{"formula": "In2Ga2PAs3", "sg": "R3m", "xc": "r2SCAN", "lattice constant a [Å]": 4.123, "lattice constant c [Å]": 40.66, "density [g/cm³]": 5.200, "mean distance to the nearest neighbour [Å]": 2.487}
{"formula": "trigonal TlSiTe3", "sg": "P-31m, trigonal", "xc": "r2SCAN+rVV10", "density of states within about 0.2 eV of the Fermi level [states/eV per atom]": 0.288}
{"formula": "rhombohedral InK2CsCl6", "sg": "R3, rhombohedral", "case": "+2% biaxial strain in the (0001) plane, other dimensions held", "xc": "SG4", "mean electronic relative permittivity": 2.439, "long-wavelength refractive index (mean over directions)": 1.562, "birefringence (extraordinary less ordinary index)": -0.008}
{"formula": "cubic AlCo7", "sg": "Fm-3m, cubic", "case": "-1.5% uniaxial strain along [001]", "xc": "PBEsol", "volume [Å³/atom]": 11}
{"formula": "Ti2W5", "sg": "R-3m", "xc": "PBEsol", "elastic constant C33 [GPa]": 399.3, "elastic constant C44 [GPa]": 94.65, "Poisson's ratio (Hill average)": 0.342, "longitudinal speed of sound in a polycrystal [km/s]": 4.863, "transverse speed of sound in a polycrystal [km/s]": 2.382, "elastic Debye temperature [K]": 318.9}
{"formula": "tetragonal In2TiLa5N2", "sg": "I4/mmm, tetragonal", "xc": "r2SCAN", "energy of formation [eV/atom]": -0.9}
{"formula": "orthorhombic indium(II) sulfide", "sg": "Pnnm, orthorhombic", "case": "+1% biaxial strain in the (001) plane", "xc": "r2SCAN+D3(BJ)", "energy relative to the unstrained cell [meV/atom]": 1.427, "mean in-plane stress, positive in tension [GPa]": 0.936}
{"formula": "monoclinic C2F6S", "sg": "P21/m, monoclinic", "case": "at 1 GPa", "xc": "HSE06+D3(BJ)", "computed smallest direct gap [eV]": 6.924}
{"formula": "MgGa2Te3Se", "sg": "P1", "xc": "M06", "computed band gap [eV]": 2.9}
{"formula": "KRh2P2", "sg": "I4/mmm", "xc": "r2SCAN+SOC", "energy of formation [eV/atom]": -0.8}
{"formula": "monoclinic TlSeS", "sg": "P21/c, monoclinic", "xc": "PBEsol", "volume [Å³/atom]": 28}
{"formula": "trigonal Sn3TaS4Se4", "sg": "P3m1, trigonal", "xc": "rVV10", "volume [Å³/atom]": 24}
{"formula": "CaAgCuSi2", "sg": "I-4m2", "case": "at 3 GPa", "xc": "AM05", "volume [Å³/atom]": 17}
{"formula": "SrGe4Se5", "sg": "Immm", "xc": "PBEsol", "computed band gap [eV]": 0.5}
{"formula": "tetragonal TaKN2", "sg": "I-42d, tetragonal", "xc": "r2SCAN", "density [g/cm³]": 5.590, "mean distance to the nearest neighbour [Å]": 2.175, "lattice constant a [Å]": 5.840, "lattice constant c [Å]": 8.641, "mean distance from the K site to its 4 nearest neighbours [Å]": 2.890}
{"formula": "hexagonal SiGe5", "sg": "P63mc, hexagonal", "xc": "TASK", "remark": "doubtful", "mean electron mass [m_e]": 0.13}